formula, symmetry, case, functional, electron affinity [eV]
orthorhombic Ga2AlAsSb2, #44, "(100) facet, film 6.4 angstroms in thickness", DFT (PBE), 4.7